Simulation summary

r2SCAN gives TaN deposited on BAs (001) an interfacial energy σ of 0.58 J/m^2.

r2SCAN gives TaN deposited on β-Ga₂O₃ (100) an interfacial energy σ of -0.35 J/m^2.

r2SCAN predicts that NbN deposited on ZnSe (110) has an interfacial energy σ of 1.21 J/m^2.

r2SCAN predicts that K deposited on InAlAs₂ (001) has an interfacial energy σ of -0.26 J/m^2.